A neutral Ti(Si) center (site 2 of 2) in rhombohedral C5MoSi2Ti2 (#160) (simulation box of 40 atoms) was studied in LDA, where its DOS within ~0.4 eV of EF equals 0.335 states/eV per atom.

cubic CdLa3O4 (#221) was studied in r2SCAN, where its DOS within ~0.4 eV of EF equals 0.365 states/eV per atom.

Within TM, Ba2NiSbO6 (Fm-3m) is found to have a DOS within ~0.4 eV of EF of 0.206 states/eV per atom.

A neutral V(C) center in rhombohedral C3Nb5Ti (#146) (simulation box of 36 atoms) was studied in PBEsol, where its DOS within ~0.4 eV of EF equals 0.634 states/eV per atom.

Within r2SCAN+rVV10, a Pt(Pd) center (next to 4 Nb and 8 Pd) in tetragonal NbPd6Sc (#123) (on 1 of 24 sublattice sites) is found to have a DOS within ~0.4 eV of EF of 0.381 states/eV per atom.

A neutral N(i) center in monoclinic B2La4N5 (#12) (simulation box of 33 atoms) was studied in PBEsol, where its DOS within ~0.4 eV of EF equals 0.139 states/eV per atom.

Within PBEsol, a P(Al) center in tetragonal Al2CuO4 (#141) (on 1 of 8 sublattice sites) is found to have a DOS within ~0.4 eV of EF of 0.423 states/eV per atom, a near-EF spin polarization of -62.41 %, a total spin moment ms of the cell of 2 μB and a maximum atom-resolved spin moment of 0.401 μB.

Within r2SCAN, a neutral Se(i) center in tetragonal GeLa5Se4 (#87) (simulation box of 30 atoms) is found to have a DOS within ~0.4 eV of EF of 0.423 states/eV per atom.

A Cr(Ti) center (12-fold site) in tetragonal Te4Ti5 (#87) (on 1 of 15 sublattice sites) was studied in r2SCAN, where its DOS within ~0.4 eV of EF equals 0.790 states/eV per atom.

A neutral V(B) center (next to 6 Ir) in hexagonal B4Ir3Pu2Rh3 (#191) (simulation box of 24 atoms) was studied in PBEsol, where its DOS within ~0.4 eV of EF equals 1.082 states/eV per atom, its near-EF spin polarization equals 73.26 %, its total spin moment ms of the cell equals 20.68 μB and its maximum atom-resolved spin moment equals 4.828 μB.

PdCuIn4 (I422) was studied in HISS, where its DOS within ~0.4 eV of EF equals 0.325 states/eV per atom.

Within PBEsol, monoclinic Mg3ScZr2 (#12) is found to have a DOS within ~0.4 eV of EF of 0.912 states/eV per atom.

A N(O) center in rhombohedral InOSc3 (#166) (on 1 of 7 sublattice sites) was studied in r2SCAN, where its DOS within ~0.4 eV of EF equals 0.645 states/eV per atom.

Within BLYP, a neutral V(La) center (site 1 of 2) in monoclinic Ge2La3Pt4 (#12) (simulation box of 27 atoms) (remark: doubtful: the cell's symmetry or starting geometry may have kept it from a lower structure) is found to have a DOS within ~0.4 eV of EF of 0.659 states/eV per atom.

Within AM05, tetragonal CGe3Si4 (#115) is found to have a DOS within ~0.4 eV of EF of 0.092 states/eV per atom.

Within BEEF-vdW, a neutral V(As) center (site 1 of 2) in trigonal Al2AsGaN2 (#156) (simulation box of 48 atoms) is found to have a DOS within ~0.4 eV of EF of 0.135 states/eV per atom.

A Hf(Ti) center (8-fold site) in hexagonal Si3Ti5 (on 1 of 30 sublattice sites) was studied in vdW-DF2, where its DOS within ~0.4 eV of EF equals 0.741 states/eV per atom.

monoclinic Al2AsIn4N5 (#8) was studied in HSE06, where its DOS within ~0.4 eV of EF equals 0.051 states/eV per atom.

Within PBEsol, a neutral Fe vacancy (next to 8 Fe) in TiFe7 (Im-3m) (32-atom cell) (remark: doubtful) is found to have a DOS within ~0.4 eV of EF of 0.908 states/eV per atom, a near-EF spin polarization of 9.74 %, a total spin moment ms of the cell of 50.98 μB and a maximum atom-resolved spin moment of 2.195 μB.

Within optB88-vdW, Se substituting for S in HfSnS2Te2 (P-3m1) (1 in 8) is found to have a DOS within ~0.4 eV of EF of 0.210 states/eV per atom.

Fe substituting for Mn in MnAu3Cu4 (Pmma) (1 in 4) was studied in r2SCAN+rVV10, where its DOS within ~0.4 eV of EF equals 0.352 states/eV per atom, its near-EF spin polarization equals -19.94 %, its total spin moment ms of the cell equals 16.32 μB and its maximum atom-resolved spin moment equals 4.215 μB.

A neutral V(Sn) center in cubic AlNiSn (#216) (simulation box of 24 atoms) was studied in SCAN+rVV10, where its DOS within ~0.4 eV of EF equals 0.389 states/eV per atom.

Within HISS, a Li(Ge) center in A15 GeNb3 (x_Li = 25%) (remark: doubtful: the average over energy may be far from the value at the Fermi level itself, and can even change the other way) is found to have a DOS within ~0.4 eV of EF of 0.840 states/eV per atom.

Within GAM, Ta substituting for Ca (14-fold site) in Ca5As3 (P63/mcm) (1 in 20) is found to have a DOS within ~0.4 eV of EF of 0.437 states/eV per atom.

A Cd(Zn) center in tetragonal Ag9GaZn2 (#123) (on 1 of 4 sublattice sites) was studied in PBEsol, where its DOS within ~0.4 eV of EF equals 0.292 states/eV per atom.

Within r2SCAN, a neutral V(Sr) center in hexagonal CaNi4Sn2Sr (#187) (simulation box of 32 atoms) is found to have a DOS within ~0.4 eV of EF of 0.644 states/eV per atom.

Within r2SCAN, a sheet of WReSe4 is found to have a DOS within ~0.4 eV of EF of 0.374 states/eV per atom.

A neutral V(Ba) center in rhombohedral Ba2Mg17 (#166) (simulation box of 38 atoms) was studied in PBEsol+D3(BJ), where its DOS within ~0.4 eV of EF equals 0.519 states/eV per atom.

tetragonal Ni4Pd3Pt (#139) was studied in SOGGA, where its DOS within ~0.4 eV of EF equals 1.542 states/eV per atom, its near-EF spin polarization equals -51.63 % and its maximum atom-resolved spin moment equals 0.778 μB.

Within rev-vdW-DF2, an Au(Cu) center (site 4 of 4) in trigonal Ag2AlCu2 (#156) (x_Au = 25%) is found to have a DOS within ~0.4 eV of EF of 0.289 states/eV per atom.

A Pt(Ni) center in tetragonal CoNiRu (#107) (on 1 of 9 sublattice sites) was studied in PBEsol, where its DOS within ~0.4 eV of EF equals 1.435 states/eV per atom, its near-EF spin polarization equals -6.36 %, its total spin moment ms of the cell equals 10.51 μB and its maximum atom-resolved spin moment equals 0.960 μB.

tetragonal Ni2PtRh5 (#139) was studied in r2SCAN, where its DOS within ~0.4 eV of EF equals 1.094 states/eV per atom, its near-EF spin polarization equals -30.87 % and its maximum atom-resolved spin moment equals 1.008 μB.